With SevenNet-l3i5 (machine-learned potential), we obtain for the nickel silicide Ni5Si (space group C2/m) a volume of 11 Å³ per atom. Calculations on ordered Sr0.5Ca0.5MgAg2 (space group Pmm2) with PET-OMat-S (machine-learned potential) yield a volume of 25 Å³ per atom. Calculations on intermetallic Ba2AgHg3Ga6 (space group P-6m2) with HSE12s yield a volume of 24 Å³ per atom. With PBEsol, we obtain for Cr9CoIr2 (space group Immm) a volume of 12 Å³ per atom.